First-principles data

PBEsol with spin–orbit coupling predicts that BiCa [P6₃/mmc] has a resistivity temperature coefficient α at 300 K of 0.35 % per K, an electrical resistivity at 77 K of 3.6 uOhm cm, a resistivity of a 8 nm nanowire along the most favorable of the three axes at 300 K of 8.4 uOhm cm, a current-weighted MFP at 300 K of 13 nm, a transport relaxation time τtr (Drude model, 300 K) of 15 fs and an electron thermal conductivity ke at 300 K (WF law) of 41 W m-1 K-1.
PBEsol with spin–orbit coupling gives SnAg₃Te₄ [I4̄2m] a resistivity temperature coefficient α at 300 K of 0.34 % per K, an electrical resistivity at 77 K of 14 uOhm cm, a resistivity of a 8 nm nanowire along the most favorable of the three axes at 300 K of 88 uOhm cm, a current-weighted MFP at 300 K of 5.9 nm, a transport relaxation time τtr (Drude model, 300 K) of 12 fs and an electron thermal conductivity ke at 300 K (WF law) of 12 W m-1 K-1.
PBEsol with spin–orbit coupling gives PtMnTi₂ [P4/mmm] a resistivity temperature coefficient α at 300 K of 0.36 % per K, an electrical resistivity at 77 K of 6.4 uOhm cm, a resistivity of a 8 nm nanowire along the most favorable of the three axes at 300 K of 41 uOhm cm, a current-weighted MFP at 300 K of 3.4 nm, a transport relaxation time τtr (Drude model, 300 K) of 7.6 fs and an electron thermal conductivity ke at 300 K (WF law) of 20 W m-1 K-1.
PBEsol with spin–orbit coupling gives RuNb₄Ta₄ [I4/mmm] a resistivity temperature coefficient α at 300 K of 0.36 % per K, an electrical resistivity at 77 K of 3.3 uOhm cm, a resistivity of a 8 nm nanowire along the most favorable of the three axes at 300 K of 20 uOhm cm, a current-weighted MFP at 300 K of 4.3 nm, a transport relaxation time τtr (Drude model, 300 K) of 7.1 fs and an electron thermal conductivity ke at 300 K (WF law) of 33 W m-1 K-1.
r2SCAN predicts that AgY₂S [Cmcm] has a resistivity temperature coefficient α at 300 K of 0.35 % per K, an electrical resistivity at 77 K of 7.7 uOhm cm, a resistivity of a 8 nm nanowire along the most favorable of the three axes at 300 K of 45 uOhm cm, a current-weighted MFP at 300 K of 5.3 nm, a transport relaxation time τtr (Drude model, 300 K) of 10 fs and an electron thermal conductivity ke at 300 K (WF law) of 18 W m-1 K-1.
r2SCAN gives Mg₈LaCa₃ [R3m] a resistivity temperature coefficient α at 300 K of 0.36 % per K, an electrical resistivity at 77 K of 5.1 uOhm cm, a resistivity of a 8 nm nanowire along the most favorable of the three axes at 300 K of 52 uOhm cm, a current-weighted MFP at 300 K of 7.6 nm, a transport relaxation time τtr (Drude model, 300 K) of 16 fs and an electron thermal conductivity ke at 300 K (WF law) of 23 W m-1 K-1.
PBEsol with spin–orbit coupling gives Al₂Pt₅Y [I4/mmm] a resistivity temperature coefficient α at 300 K of 0.35 % per K, an electrical resistivity at 77 K of 2.4 uOhm cm, a resistivity of a 8 nm nanowire along the most favorable of the three axes at 300 K of 39 uOhm cm, a current-weighted MFP at 300 K of 21 nm, a transport relaxation time τtr (Drude model, 300 K) of 27 fs and an electron thermal conductivity ke at 300 K (WF law) of 57 W m-1 K-1.
PBEsol with spin–orbit coupling predicts that Bi₂AuPd [P3̄m1] has a resistivity temperature coefficient α at 300 K of 0.34 % per K, an electrical resistivity at 77 K of 4.4 uOhm cm, a resistivity of a 8 nm nanowire along the most favorable of the three axes at 300 K of 31 uOhm cm, a current-weighted MFP at 300 K of 7.6 nm, a transport relaxation time τtr (Drude model, 300 K) of 8.5 fs and an electron thermal conductivity ke at 300 K (WF law) of 37 W m-1 K-1.
PBEsol with spin–orbit coupling gives Tl₂Li₅ [R3̄m] a resistivity temperature coefficient α at 300 K of 0.36 % per K, an electrical resistivity at 77 K of 4.3 uOhm cm, a resistivity of a 8 nm nanowire along the most favorable of the three axes at 300 K of 36 uOhm cm, a current-weighted MFP at 300 K of 6.2 nm, a transport relaxation time τtr (Drude model, 300 K) of 7.8 fs and an electron thermal conductivity ke at 300 K (WF law) of 32 W m-1 K-1.
r2SCAN predicts that SnAuY [P6₃mc] has a resistivity temperature coefficient α at 300 K of 0.35 % per K, an electrical resistivity at 77 K of 9.9 uOhm cm, a resistivity of a 8 nm nanowire along the most favorable of the three axes at 300 K of 150 uOhm cm, a current-weighted MFP at 300 K of 48 nm, a transport relaxation time τtr (Drude model, 300 K) of 42 fs and an electron thermal conductivity ke at 300 K (WF law) of 15 W m-1 K-1.
r2SCAN gives Mg₂₃La₆P [Fm3̄m] a resistivity temperature coefficient α at 300 K of 0.36 % per K, an electrical resistivity at 77 K of 19 uOhm cm, a current-weighted MFP at 300 K of 4.0 nm, a transport relaxation time τtr (Drude model, 300 K) of 9.4 fs, an electron thermal conductivity ke at 300 K (WF law) of 6.5 W m-1 K-1 and an ωp of 2.2 eV.
r2SCAN gives Ni₄YP₂ [P4₂/mnm] a resistivity temperature coefficient α at 300 K of 0.38 % per K, an electrical resistivity at 77 K of 5.7 uOhm cm, a resistivity of a 8 nm nanowire along the most favorable of the three axes at 300 K of 50 uOhm cm, a current-weighted MFP at 300 K of 3.7 nm, a transport relaxation time τtr (Drude model, 300 K) of 14 fs and an electron thermal conductivity ke at 300 K (WF law) of 15 W m-1 K-1.
r2SCAN gives Ti₃N [P6₃22] a resistivity temperature coefficient α at 300 K of 0.39 % per K, an electrical resistivity at 77 K of 10 uOhm cm, a resistivity of a 8 nm nanowire along the most favorable of the three axes at 300 K of 65 uOhm cm, a current-weighted MFP at 300 K of 4.6 nm, a transport relaxation time τtr (Drude model, 300 K) of 16 fs and an electron thermal conductivity ke at 300 K (WF law) of 8.5 W m-1 K-1.
r2SCAN gives Er3Cu4Si4 [Immm] a resistivity temperature coefficient α at 300 K of 0.38 % per K, an electrical resistivity at 77 K of 2.8 uOhm cm, a resistivity of a 8 nm nanowire along the most favorable of the three axes at 300 K of 30 uOhm cm, a current-weighted MFP at 300 K of 16 nm, a transport relaxation time τtr (Drude model, 300 K) of 24 fs and an electron thermal conductivity ke at 300 K (WF law) of 37 W m-1 K-1.
r2SCAN gives Cu₃Si [Pmmn] a resistivity temperature coefficient α at 300 K of 0.37 % per K, an electrical resistivity at 77 K of 0.86 uOhm cm, a resistivity of a 8 nm nanowire along the most favorable of the three axes at 300 K of 13 uOhm cm, a current-weighted MFP at 300 K of 15 nm, a transport relaxation time τtr (Drude model, 300 K) of 15 fs and an electron thermal conductivity ke at 300 K (WF law) of 120 W m-1 K-1.
r2SCAN predicts that CsCl-type InPd has a resistivity temperature coefficient α at 300 K of 0.34 % per K, an electrical resistivity at 77 K of 2.3 uOhm cm, a resistivity of a 8 nm nanowire along the most favorable of the three axes at 300 K of 23 uOhm cm, a current-weighted MFP at 300 K of 9.8 nm, a transport relaxation time τtr (Drude model, 300 K) of 7.4 fs and an electron thermal conductivity ke at 300 K (WF law) of 71 W m-1 K-1.
PBEsol with spin–orbit coupling gives Au₄Lu [I4/m] a resistivity temperature coefficient α at 300 K of 0.34 % per K, an electrical resistivity at 77 K of 2.3 uOhm cm, a resistivity of a 8 nm nanowire along the most favorable of the three axes at 300 K of 24 uOhm cm, a current-weighted MFP at 300 K of 17 nm, a transport relaxation time τtr (Drude model, 300 K) of 19 fs and an electron thermal conductivity ke at 300 K (WF law) of 68 W m-1 K-1.
r2SCAN gives FeSi-type TcSi a resistivity temperature coefficient α at 300 K of 0.38 % per K, an electrical resistivity at 77 K of 8.5 uOhm cm, a resistivity of a 8 nm nanowire along the most favorable of the three axes at 300 K of 86 uOhm cm, a current-weighted MFP at 300 K of 2.4 nm, a transport relaxation time τtr (Drude model, 300 K) of 7.1 fs and an electron thermal conductivity ke at 300 K (WF law) of 11 W m-1 K-1.
r2SCAN gives SnPd₅P [P4/mmm] a resistivity temperature coefficient α at 300 K of 0.36 % per K, an electrical resistivity at 77 K of 3.7 uOhm cm, a resistivity of a 8 nm nanowire along the most favorable of the three axes at 300 K of 36 uOhm cm, a current-weighted MFP at 300 K of 8.5 nm, a transport relaxation time τtr (Drude model, 300 K) of 11 fs and an electron thermal conductivity ke at 300 K (WF law) of 36 W m-1 K-1.
r2SCAN predicts that Pd₃Zr₃Mg₂ [P6₃/mcm] has a resistivity temperature coefficient α at 300 K of 0.35 % per K, an electrical resistivity at 77 K of 23 uOhm cm, a resistivity of a 8 nm nanowire along the most favorable of the three axes at 300 K of 95 uOhm cm, a current-weighted MFP at 300 K of 1.6 nm, a transport relaxation time τtr (Drude model, 300 K) of 4.9 fs and an electron thermal conductivity ke at 300 K (WF law) of 6.0 W m-1 K-1.
r2SCAN gives Al₂Pd₅Y [I4/mmm] a resistivity temperature coefficient α at 300 K of 0.37 % per K, an electrical resistivity at 77 K of 1.5 uOhm cm, a resistivity of a 8 nm nanowire along the most favorable of the three axes at 300 K of 22 uOhm cm, a current-weighted MFP at 300 K of 27 nm, a transport relaxation time τtr (Drude model, 300 K) of 32 fs and an electron thermal conductivity ke at 300 K (WF law) of 79 W m-1 K-1.
r2SCAN predicts that GaHf₂C [P6₃/mmc] has a resistivity temperature coefficient α at 300 K of 0.37 % per K, an electrical resistivity at 77 K of 3.4 uOhm cm, a resistivity of a 8 nm nanowire along the most favorable of the three axes at 300 K of 25 uOhm cm, a current-weighted MFP at 300 K of 9.8 nm, a transport relaxation time τtr (Drude model, 300 K) of 14 fs and an electron thermal conductivity ke at 300 K (WF law) of 38 W m-1 K-1.
r2SCAN predicts that Ni₃MgB₂ [P6₄22] has a resistivity temperature coefficient α at 300 K of 0.43 % per K, an electrical resistivity at 77 K of 3.3 uOhm cm, a resistivity of a 8 nm nanowire along the most favorable of the three axes at 300 K of 43 uOhm cm, a current-weighted MFP at 300 K of 15 nm, a transport relaxation time τtr (Drude model, 300 K) of 49 fs and an electron thermal conductivity ke at 300 K (WF law) of 22 W m-1 K-1.
r2SCAN predicts that Sn₂PdRhBa [P4/nmm] has a resistivity temperature coefficient α at 300 K of 0.35 % per K, an electrical resistivity at 77 K of 5.3 uOhm cm, a resistivity of a 8 nm nanowire along the most favorable of the three axes at 300 K of 39 uOhm cm, a current-weighted MFP at 300 K of 8.3 nm, a transport relaxation time τtr (Drude model, 300 K) of 12 fs and an electron thermal conductivity ke at 300 K (WF law) of 29 W m-1 K-1.
r2SCAN predicts that GaNb₂C [R3m] has a resistivity temperature coefficient α at 300 K of 0.41 % per K, an electrical resistivity at 77 K of 2.4 uOhm cm, a resistivity of a 8 nm nanowire along the most favorable of the three axes at 300 K of 23 uOhm cm, a current-weighted MFP at 300 K of 7.0 nm, a transport relaxation time τtr (Drude model, 300 K) of 11 fs and an electron thermal conductivity ke at 300 K (WF law) of 36 W m-1 K-1.
PBEsol with spin–orbit coupling predicts that A15 Nb₃Te has a resistivity temperature coefficient α at 300 K of 0.37 % per K, an electrical resistivity at 77 K of 4.5 uOhm cm, a resistivity of a 8 nm nanowire along the most favorable of the three axes at 300 K of 49 uOhm cm, a current-weighted MFP at 300 K of 4.1 nm, a transport relaxation time τtr (Drude model, 300 K) of 7.4 fs and an electron thermal conductivity ke at 300 K (WF law) of 23 W m-1 K-1.
r2SCAN predicts that ordered Zr₀.₅Ti₀.₅Te₂ [P2/m] has a resistivity temperature coefficient α at 300 K of 0.35 % per K, an electrical resistivity at 77 K of 30 uOhm cm, a resistivity of a 8 nm nanowire along the most favorable of the three axes at 300 K of 140 uOhm cm, a current-weighted MFP at 300 K of 4.2 nm, a transport relaxation time τtr (Drude model, 300 K) of 9.4 fs and an electron thermal conductivity ke at 300 K (WF law) of 4.8 W m-1 K-1.
r2SCAN predicts that Ru₂TbCP [Cmcm] has a resistivity temperature coefficient α at 300 K of 0.40 % per K, an electrical resistivity at 77 K of 3.6 uOhm cm, a resistivity of a 8 nm nanowire along the most favorable of the three axes at 300 K of 33 uOhm cm, a current-weighted MFP at 300 K of 7.7 nm, a transport relaxation time τtr (Drude model, 300 K) of 15 fs and an electron thermal conductivity ke at 300 K (WF law) of 24 W m-1 K-1.
r2SCAN gives CrB-type CoTh a resistivity temperature coefficient α at 300 K of 0.34 % per K, an electrical resistivity at 77 K of 3.7 uOhm cm, a resistivity of a 8 nm nanowire along the most favorable of the three axes at 300 K of 23 uOhm cm, a current-weighted MFP at 300 K of 6.2 nm, a transport relaxation time τtr (Drude model, 300 K) of 9.2 fs and an electron thermal conductivity ke at 300 K (WF law) of 41 W m-1 K-1.
r2SCAN gives antiperovskite Pt₃SrP a resistivity temperature coefficient α at 300 K of 0.34 % per K, an electrical resistivity at 77 K of 44 uOhm cm, a resistivity of a 8 nm nanowire along the most favorable of the three axes at 300 K of 190 uOhm cm, a current-weighted MFP at 300 K of 2.5 nm, a transport relaxation time τtr (Drude model, 300 K) of 2.0 fs and an electron thermal conductivity ke at 300 K (WF law) of 4.1 W m-1 K-1.
PBEsol with spin–orbit coupling predicts that BaPtGe3 [I4mm] has a resistivity temperature coefficient α at 300 K of 0.36 % per K, an electrical resistivity at 77 K of 3.5 uOhm cm, a resistivity of a 8 nm nanowire along the most favorable of the three axes at 300 K of 41 uOhm cm, a current-weighted MFP at 300 K of 9.4 nm, a transport relaxation time τtr (Drude model, 300 K) of 12 fs and an electron thermal conductivity ke at 300 K (WF law) of 35 W m-1 K-1.
PBEsol with spin–orbit coupling gives Ta₂Si [I4/mcm] a resistivity temperature coefficient α at 300 K of 0.36 % per K, an electrical resistivity at 77 K of 6.8 uOhm cm, a resistivity of a 8 nm nanowire along the most favorable of the three axes at 300 K of 48 uOhm cm, a current-weighted MFP at 300 K of 7.2 nm, a transport relaxation time τtr (Drude model, 300 K) of 16 fs and an electron thermal conductivity ke at 300 K (WF law) of 18 W m-1 K-1.